Task: estimate the DFT-r2SCAN result for Rb substituting for Ba in BaLaZn2Si2 (P-3m1) (25% Rb).
Answer: density of states N(E) averaged over approximately E$_{F}$ ± 0.4 eV 0.398 states/eV per atom